Calculated properties

compound; symmetry; system; functional; remark; result
Zn2Sc2O5; R3m, #160; -; r2SCAN; signs depend on the cell's orientation; "piezoelectric strain coefficient (d15) -0.5 pC/N; piezoelectric strain coefficient (d22) 0.3 pC/N; piezoelectric strain coefficient (d31) -0.4 pC/N; piezoelectric strain coefficient (d33) 0.9 pC/N"
Sc2VO4(AsO4); I-4m2, #119; p-type carriers; HSE06 + SOC; -; "Seebeck coefficient at 300 K (doping 1e+18 per cm³) 666 μV/K; Seebeck coefficient at 300 K (doping 1e+19 per cm³) 468 μV/K; Seebeck coefficient at 300 K (doping 1e+20 per cm³) 274 μV/K; Seebeck coefficient at 300 K (doping 1e+21 per cm³) 109 μV/K"
Ba2VS4; P2_1/m, #11; -; r2SCAN+rVV10; -; "nearest neighbours (V–S) 2.18 Å; nearest neighbours (Ba–S) 3.12 Å"
SiO2; I-43m; at 300 K; r2SCAN; -; "frequency below which heat is carried (50%) 137 cm-1; frequency below which heat is carried (90%) 410 cm-1"
Ag2FeInO4; P-3m1, #164; -; r2SCAN+U; -; "vibrational free energy (50 K) 54 meV/atom; vibrational free energy (100 K) 51 meV/atom; vibrational free energy (200 K) 37 meV/atom; vibrational free energy (298 K) 15 meV/atom; vibrational free energy (600 K) -90 meV/atom; vibrational free energy (1000 K) -287 meV/atom"
Na5GdMo4O16; I4_1/a, #88; -; HSE06; -; "electronic permittivity 3.03; refractive index 1.74; birefringence 0.014; reflectance below the gap 0.073; electronic polarisability 35.8 Å³ per formula unit"
RhHf2N2; I4/mmm; -; PBEsol + SOC; -; "plasma energy 5.3 eV; root mean square Fermi speed 0.69 ×10⁶ m/s; states of both spins at Fermi level 0.28 per eV per atom; electron phonon coupling lambda 0.34; transport electron phonon coupling 0.44; phonon energy below which half of the transport coupling lies 18 meV"
In7GeIrO8; F-43m, #216; -; r2SCAN; -; "mean phonon frequency (In) 144 cm-1; mean phonon frequency (Ge) 285 cm-1; mean phonon frequency (Ir) 166 cm-1; mean phonon frequency (O) 407 cm-1"
Ta4C3; R3m, #160; -; PBEsol + SOC; -; phonon energy below which half of the resistivity at 77 K lies 16 meV
AuAsSe; Pca2_1, #29; at 300 kelvin; r2SCAN+rVV10; -; "median free path (heat carriers) 68 nm; median speed (heat carriers) 1.8 km/s; median lifetime (heat carriers) 36 ps"
LiNbO2; R3m, #160; n-type conduction; r2SCAN + SOC; -; "Seebeck coefficient at 600 K (doping 1e+18 per cm³) -818 μV/K; Seebeck coefficient at 600 K (doping 1e+19 per cm³) -620 μV/K; Seebeck coefficient at 600 K (doping 1e+20 per cm³) -422 μV/K; Seebeck coefficient at 600 K (doping 1e+21 per cm³) -228 μV/K"
CoRuF5; C2/c; -; r2SCAN+U; "has imaginary modes; without LO-TO splitting"; top optical phonon 615 cm-1